Calculated properties

the (22-43)[1-100] symmetric tilt grain boundary in hcp Zr by r2SCAN + Landauer transport (remark: this method missed its lab check; may depend on the cell's size) → area-specific resistance 2.51 fΩ m², mean probability of electron backscattering at the interface 55.8 %, conductance per area from the Landauer formula 0.2221 ×10¹⁵ S/m²
Σ13 [001](510) symmetrical tilt grain boundary in fcc gold by r2SCAN + Landauer transport (remark: this method missed its lab check) → area-specific resistance 0.166 fΩ m², mean probability of electron backscattering at the interface 12.8 %, conductance per area from the Landauer formula 0.7675 ×10¹⁵ S/m²
(31-41) TB in hcp-Hf by PBEsol + SOC + Landauer transport (remark: the same calculation in r2SCAN missed its lab check) → area-specific resistance 2.86 fΩ m², mean probability of electron backscattering at the interface 59.1 %, conductance per area from the Landauer formula 0.2065 ×10¹⁵ S/m²
CsCl-type RuAl(110) / 12.7 N atoms nm⁻² / CsCl-type RuAl(110), written bottom/top, parallel close-packed rows by r2SCAN + Landauer transport (remark: this method missed its lab check on sharp joins of pure metals; an idealized interface; it has moments that may be an artifact; a lower structure may exist) → area-specific resistance 3.11 fΩ m², mean probability of electron backscattering at the interface 80.8 %, conductance per area from the Landauer formula 0.2601 ×10¹⁵ S/m²